First-principles data

Formula  Symmetry  Functional  Remark  Result
AuNbS₃  Cmcm, #63  r²SCAN  -  E_f -0.73 eV atom⁻¹
Ba₄SbI₃  P2/c, #13  r²SCAN+rVV10  -  nearest-neighbour bond length d(Ba–Sb) 3.36 Å; nearest-neighbour bond length d(Ba–I) 3.48 Å
AgAu₆Zn₂  P-62m, #189  r²SCAN  -  per-atom electron population of the occupied Ag(4d) states 9.8; centre of gravity of the occupied Ag 4d states with respect to the Fermi energy -4.73 eV; per-atom electron population of the occupied Au(5d) states 9.8; centre of gravity of the occupied Au 5d states with respect to the Fermi energy -4.57 eV; per-atom electron population of the occupied Zn(3d) states 10; centre of gravity of the occupied Zn 3d states with respect to the Fermi energy -7.77 eV
Ca₂SbAt  R-3m, #166  r²SCAN+rVV10  -  effective mass of electrons 0.43 m_e
NdCrS₃  Pnma, #62  r²SCAN  -  m*h,b 0.36 m_e; hole eff. mass (a direction) 0.48 m_e; c-axis hole effective mass 2.5 m_e
CaRh2IrC  P4/mmm  r²SCAN  -  saturation magnetization 0.033 T; Fermi-level spin polarization 0.0 %
Fe(IO₃)₃  P6₃, #173  r²SCAN shifted to the HSE06 gap  -  static index of refraction (electronic only) 2.01; ε∞ 4.05; real refractive index (589 nm) 2.07; long-wavelength birefringence 0.168; Δn at 589 nm 0.189; Abbe number Vd 23
Cs₃RbMn₂Br₈  P-3m1, #164  r²SCAN+U+rVV10 shifted to the HSE06 gap  -  static index of refraction (electronic only) 1.67; ε∞ 2.80; real refractive index (589 nm) 1.70; long-wavelength birefringence 0.044; Δn at 589 nm 0.048; Abbe number Vd 33
C₁₂H₁₀BiI₃N₂  P-1, #2  r²SCAN+rVV10  -  stiffness coefficient c11 52.3 GPa; stiffness coefficient c12 36.4 GPa; stiffness coefficient c13 5.7 GPa; stiffness coefficient c22 35.6 GPa; stiffness coefficient c23 5.7 GPa; stiffness coefficient c33 15.6 GPa
Ag2ZnI4  Pmn21  r²SCAN+rVV10  -  me* along c 0.23 m_e; electron effective mass along a 0.27 m_e; electron effective mass along b 0.29 m_e
Li₄BaCu₃F₁₂  Im-3, #204  r²SCAN+U  -  cell volume per atom 10.7 A^3/atom
CaTa2Ru3  P4/mmm  r²SCAN  -  reflectance at 450 nm 49 %; reflectance at 550 nm 52 %; reflectance at 633 nm 51 %; reflectance at 650 nm 52 %
Mg₃Au  P6₃cm, #185  r²SCAN  -  density of states at the Fermi energy including spin-orbit interaction 0.27 per eV per atom
C₃H₁₀CdCl₃N  Pnma, #62  r²SCAN+rVV10  -  nitrogen electric field gradient (Vzz) -2.09 ×10²¹ V/m²; η of the EFG at N 0.04; N NQCC (absolute value) 1.03 MHz; frequency of the uppermost N NQR line 0.783 MHz; cadmium electric field gradient (Vzz) -2.82 ×10²¹ V/m²; η of the EFG at Cd 0.60
HfTaCAs  P-6m2, #187  r²SCAN  -  density of states at the Fermi energy including spin-orbit interaction 0.13 per eV per atom
Sc₃Co₈Zn  R3m, #160  r²SCAN  -  d ln μ/d ln V of the magnetic moment μ 0.97; bulk modulus under hydrostatic loading 143 GPa
K₄CuV₅O₁₅Cl  P4, #75  r²SCAN+U  -  Cu NQCC (absolute value) 114 MHz; frequency of the uppermost Cu NQR line 57.0 MHz; chlorine electric field gradient (Vzz) 4.64 ×10²¹ V/m²; η of the EFG at Cl 0.00; Cl NQCC (absolute value) 9.16 MHz; frequency of the uppermost Cl NQR line 4.58 MHz
Sr₈Rh₃Ag₂  Cmmm, #65  r²SCAN  -  E_f -0.15 eV atom⁻¹
Cu3Al2Se6  I-42d  r²SCAN  metallic, and in good metals electrons carry most of the heat  bulk/shear modulus ratio 2.75; speed of longitudinal sound waves 3.70 km/s; transverse elastic wave velocity vt 1.83 km/s; mean sound velocity vm 2.05 km/s; T_Debye 217 K; κ_min 0.52 W m⁻¹ K⁻¹
Ti₁₂TaSn₃  Pmmm, #47  r²SCAN  -  per-atom electron population of the occupied Ti(3d) states 2.9; centre of gravity of the occupied Ti 3d states with respect to the Fermi energy -1.20 eV; per-atom electron population of the occupied Ta(5d) states 4.2; centre of gravity of the occupied Ta 5d states with respect to the Fermi energy -1.41 eV; per-atom electron population of the occupied Sn(5s) states 1.4; centre of gravity of the occupied Sn 5s states with respect to the Fermi energy -8.27 eV
WCoP8  P-31c  r²SCAN  -  DOS at the Fermi level 0.35 per eV per atom
Al₂S₃  R-3c, #167  r²SCAN  -  energy separation between the two highest valence bands 0.00 eV
MnRhTiTe₄  P1, #1  r²SCAN  -  density of states at the Fermi energy including spin-orbit interaction 0.36 per eV per atom
La₂RhSn₄  Amm2, #38  r²SCAN  -  real part of the dielectric function at 633 nm 1.9; ε″(633 nm) 19